Calculated properties

ordered PbZr$_{0.5}$Ti$_{0.5}$O$_{3}$ [P4/mmm, No. 123], external pressure of 3 GPa by PBE (remark: doubtful) => average electron effective mass 0.78 mₑ
CdMnCl$_{4}$, two-dimensional crystal, uniaxially strained in-plane by +2%, normal to a shortest lattice vector by r²SCAN => average electron effective mass 0.79 mₑ
ordered In$_{0.75}$Ga$_{0.25}$Se$_{0.75}$S$_{0.25}$, two-dimensional crystal, -1.5% in-plane biaxial strain by PBEsol => average electron effective mass 0.19 mₑ
Sr2LaRuO6 [R-3], +3% biaxial strain in the (11-20) plane by LAK (remark: doubtful) => average electron effective mass 0.97 mₑ
CsSi [I4$_{1}$/acd, No. 142], (100) in-plane biaxial strain of +2.25% by PBE => average electron effective mass 0.47 mₑ
AlBN$_{2}$ [P3m1, No. 156], external pressure of 16 GPa by AM05 => average electron effective mass 0.48 mₑ
TaNbSb2O10 [Pm], +1.2% biaxial strain in the (001) plane by PBEsol => average electron effective mass 0.41 mₑ
willemite-II Si$_{3}$N$_{4}$, (111) in-plane biaxial strain of -1.2% by PBEsol => average electron effective mass 0.59 mₑ [experiment: Si3N4 (amorphous): electron mass 0.5 m_e (film, approximate value)]
Be$_{3}$CdS$_{2}$Se$_{2}$ [R3m, No. 160] by PBEsol => average electron effective mass 0.38 mₑ
ordered PbZr$_{0.5}$Hf$_{0.5}$O$_{3}$ [Amm2, No. 38] by PBE => average electron effective mass 0.35 mₑ
Si$_{2}$P$_{2}$O [Cmc2$_{1}$, No. 36] by TPSS => average electron effective mass 0.46 mₑ
Hf$_{2}$ZrSnO$_{8}$ [I-42m, No. 121] by mBJ => average electron effective mass 1.48 mₑ
Cd3Be2S5 [R3m] by PBE+U => average electron effective mass 0.20 mₑ
AuSe2NbO7 [Cmcm] by PBE+D3(BJ) => average electron effective mass 0.65 mₑ
Li$_{4}$BaN$_{2}$ [I4$_{1}$/amd, No. 141], (110) in-plane biaxial strain of -0.5% by PBE+D3(BJ) => average electron effective mass 0.30 mₑ
Li$_{8}$HfO$_{6}$ [R-3, No. 148] by PBE (remark: doubtful) => average electron effective mass 1.53 mₑ